Calculated properties

TaTe3 in Cmcm, orthorhombic by r²SCAN+rVV10 -> ⟨q_Bader⟩(Ta) 1.34 e, ⟨q_Bader⟩(Te) -0.45 e
K4Os2OCl10 in I4/mmm by r²SCAN+rVV10 -> E(VB) − E(VB−1) 0.00 eV
CeEuAgTe3 in Cmcm, orthorhombic by r²SCAN+rVV10 -> site-resolved magnetic moment (Ce) 1.06 μB, site-resolved magnetic moment (Eu) 6.91 μB
Li3Y3SnS8 in R-3m, rhombohedral by r²SCAN -> CBM effective mass 0.34 m_e
Ni2IrPd in Pmmm, orthorhombic by r²SCAN -> electronic density of states N(E_F) with SO coupling 0.93 per eV per atom
čejkaite (Na4UO2(CO3)3) in Cc, monoclinic by r²SCAN -> ⟨q_Bader⟩(Na) 0.90 e, ⟨q_Bader⟩(U) 3.02 e, ⟨q_Bader⟩(C) 2.36 e, ⟨q_Bader⟩(O) -1.25 e
CaAuInGa in C2/m, monoclinic by r²SCAN -> shear modulus μ 39.4 GPa, Young modulus 99.2 GPa, Poisson's coefficient ν 0.26, density ρ 8.11 g/cm^3, bulk modulus B 67.9 GPa, A_U 0.26
Co3Cu in R-3m, rhombohedral by r²SCAN -> E_form 0.07 eV/atom
ScAsS3 in Pnma, orthorhombic by r²SCAN -> r2SCAN gap without SOC 1.06 eV
Mg4Zr5 in I4/mmm, tetragonal by r²SCAN -> electronic DOS at the Fermi energy 0.76 per eV per atom
V3NiAl in P2_1/m, monoclinic by r²SCAN -> second-order elastic constant C11 285 GPa, second-order elastic constant C12 119 GPa, second-order elastic constant C13 92.7 GPa, second-order elastic constant C22 276 GPa, second-order elastic constant C23 83.8 GPa, second-order elastic constant C33 300 GPa
TiPd6Au in P4/mmm, tetragonal by r²SCAN -> real part of the dielectric function at 633 nm -9.8, imaginary part of the dielectric function at 633 nm 43